r2SCAN meta-GGA run on Zn3BeS4 (I-42m) finished: ΔH_f = -1.03 eV/atom
r2SCAN, intrinsic part, bands filled at 300 K run on CuTe5 (P-3m1) finished: σ_SH (r2SCAN, spin ∥ spin current) = 203 ħ/e S/cm, spin-Hall conductivity (SHC) at the r²SCAN level = 330 ħ/e S/cm
Boltzmann equation in the hybrid HSE06 run on AlAsO4 (Cmmm), temperature: 300 finished: average lattice thermal conductivity at 300 K from the Boltzmann transport equation (HSE06) = 49.84 W/m-K, lattice contribution to the thermal conductivity at 300 K, minimized over direction (Boltzmann equation, HSE06 hybrid functional) = 25.90 W/m-K, κ_L anisotropy (max/min) at 300 K from the HSE06 phonon BTE = 2.70, mode-averaged relative phonon linewidth ⟨Γ/ω⟩ (HSE06 + BTE, 300 K) = 0.84 %, wave-like tunneling fraction of κ_L at 300 K from the Boltzmann transport equation with HSE06 = 0.68 %
r2SCAN meta-GGA run on FeNi2 (I4_1/amd) finished: mass per unit volume = 8.78 g/cm³, E_compound − E_competing phases = 15 meV atom⁻¹, atomisation energy per atom = 4.75 eV/atom, DOS at E_F = 0.94 per eV per atom [experimental value: FeNi2 (awaruite, Pm-3m): density = 8.1 g/cm³ (natural mineral, specific gravity, minor Co, S and SiO2)]
DFT (PBEsol) run on Ba2Sr3Rh2Pd2Ge4H5F (Imm2) finished: volume = 18.5 Å3/atom
at 0 K, r2SCAN+rVV10 run on ordered Ba0.25Sr0.75SbSe2F (P1) finished: maximum r_ij^S = 30.47 pm/V, maximum clamped electro-optic figure of merit n³r = 849.7 pm/V, clamped (n³r/ε)_max with ε along the field = 52.96 pm/V
r2SCAN+rVV10 run on W7Se6S8 (P-62c) finished: ΔH_f = -0.77 eV/atom
vdW-DF-cx run on IrTe2 (P2/m) finished: net spin moment = 0.00 Bohr magnetons per atom
r2SCAN+rVV10 run on MgIn4P4Te (P3m1) finished: mass per unit volume = 4.74 g/cm³, atomisation energy per atom = 3.33 eV/atom
r2SCAN+rVV10 run on BaSn3S4 (R3) finished: net spin moment = 0.00 Bohr magnetons per atom
r2SCAN+U run on KBa7Fe2Ti3Nb3O24 (R3m) finished: calculated band gap E_g = 2.40 eV
HSE06 hybrid DFT run on Tl2SrF4 (I4/mmm) finished: calculated band gap E_g = 4.28 eV
r2SCAN meta-GGA run on VO (R-3) finished: ΔH_f = -2.24 eV/atom [experimental value: VO (face-centred cubic, Fm-3m): formation enthalpy = -431.8 kJ/mol (298 K)]
r2SCAN meta-GGA run on Na2Co2GeO6 (C2/m) finished: volume = 10.3 Å3/atom
r2SCAN's bands fitted to HSE06's (with spin-orbit coupling) run on Tl3AlSi2Te6 (P-31c), temperature: 600, bands: hse06, carriers: electrons, doping: 19 finished: input bandgap (HSE06+SOC) = 1.06 eV
Boltzmann equation in PET-MAD, on a structure that the potential relaxed and DFT didn't run on Cs2TlGaTe4 (C2), temperature: 300 finished: average lattice thermal conductivity at 300 K from the Boltzmann transport equation with a machine-learned potential = 0.28 W/m-K, maximum directional lattice thermal conductivity κ_lat at T = 300 K (BTE with MLIP force constants) = 0.42 W/m-K, smallest principal value of the MLIP-based BTE lattice thermal conductivity tensor at 300 K = 0.19 W/m-K, lattice thermal conductivity anisotropy ratio κ_max/κ_min at 300 K (BTE, machine-learned potential) = 2.18, isotopically pure mean κ_L at 300 K (MLIP, BTE) = 0.28 W/m-K, mean frequency-normalised phonon linewidth at 300 K from MLIP-based Boltzmann transport = 5.68 %
r2SCAN meta-GGA run on Sr2Fe2O5 (Ima2) finished: net spin moment = 0.00 Bohr magnetons per atom
r2SCAN+rVV10 run on Bi3W4P3S8 (P3) finished: net spin moment = 0.00 Bohr magnetons per atom
Boltzmann equation in r2SCAN run on K2LiVO4 (P2_1) finished: average relative linewidth ⟨Γ/ω⟩ at 300 K from the r2SCAN phonon Boltzmann equation = 13.40 %
r2SCANh, of the electrons alone, at long wavelengths run on β-SrCN2 (R-3m) finished: linear birefringence = 0.400, refractive index (RI) = 1.718
HSE06+D3 run on As2SeS2 (Pmn2_1), window: 150 450 finished: dominant Raman peak position (HSE06, 150–450 cm⁻¹ window) = 264 cm⁻¹, HSE06 Raman efficiency of the most intense line between 150 and 450 cm⁻¹ = 4083.3 10⁻⁹ per cm and steradian, total Raman scattering efficiency in the 150–450 cm⁻¹ range (HSE06, LO modes excluded) = 12709.3 10⁻⁹ per cm and steradian, area of the most intense Raman band in the 150–450 cm⁻¹ range as a percentage of the full-spectrum area (HSE06) = 27 %, highest Γ-point phonon frequency without LO–TO splitting (HSE06) = 400 cm⁻¹
r2SCAN meta-GGA run on Zr5Ge3 (P6_3/mcm) finished: calculated band gap E_g = 0.00 eV [experimental value: band gap = 0 eV (metallic, no gap)]
G0W0@r2SCAN, with spin-orbit coupling where it matters, averaged at 300 K, over all directions run on ScSbS3 (R3m) finished: ⟨m_h*⟩ (G₀W₀) = 0.79 m0
Boltzmann equation in r2SCAN, with Sc's mass set to 88.9 run on ScGaO3 (P6_3cm), temperature: 300, mass of: Sc, mass: 88.9 finished: r2SCAN Boltzmann-transport lattice thermal conductivity κ_lat at 300 K, averaged over x, y and z, with the mass of one element artificially changed = 11.53 W/m-K, phonon thermal conductivity κ_ph in the highest-κ direction at 300 K, from the Boltzmann equation with r2SCAN and a modified mass for one element = 12.44 W/m-K, lattice thermal conductivity along the least conductive direction at 300 K (BTE, r2SCAN, one element's atomic mass modified) = 11.08 W/m-K, lattice thermal conductivity anisotropy κ_max/κ_min at 300 K with one element's mass changed (BTE, r2SCAN) = 1.12, isotopically pure average lattice thermal conductivity at 300 K (r2SCAN, BTE, one element's mass changed) = 11.67 W/m-K, mean fractional linewidth ⟨Γ/ω⟩ at T = 300 K from the phonon BTE (r2SCAN, one element assigned a different mass) = 2.13 %
r2SCAN meta-GGA run on CdIr2O4 (Fd-3m) finished: volume = 12.6 Å3/atom
HSE06, on the structure from r2SCAN+U, of the electrons alone, at long wavelengths run on ScMo(BO3)2 (R-3) finished: linear birefringence = 0.093, refractive index (RI) = 1.932
r2SCAN meta-GGA run on L12 CoNi3, (100)-oriented surface finished: surface energy per unit area = 2.41 J/m²
r2SCAN meta-GGA run on Ba6LaY(BO3)6 (R-3), temperature: 300 finished: κ_L along c at 300 K (r2SCAN-BTE) = 1.42 W/m-K
r2SCAN meta-GGA run on NaInSb3As (Pnma) finished: volume = 30.9 Å3/atom
r2SCAN+rVV10 run on (SF3)(BF4) (Pnma), (001)-oriented surface (remark: perhaps lowered by a distortion) finished: surface energy per unit area = 0.06 J/m²
r2SCAN meta-GGA run on ordered Ta0.75Nb0.25Tc (Im-3m) finished: shear modulus = 137 GPa, Young's modulus = 352 GPa
r2SCAN meta-GGA run on Sc3As2Se (Immm) finished: ΔH_f = -1.73 eV/atom